crystal, system, theory, remark, transition level above valence band of 4H-SiC (+2/+1) [eV], transition level above valence band of 4H-SiC (0/-1) [eV]
Si on C's site near the interface of SiO2 on the polar faces of 4H-SiC (model 3), "3.0 Å into the 4H-SiC from interface 2, the C face, (000-1), of 4H-SiC against SiO2, at a site bonded to 4 Si", TASK, one site in one model; one charge is only metastable; the same calculation in HSE06 missed its lab check, -0.38, 3.01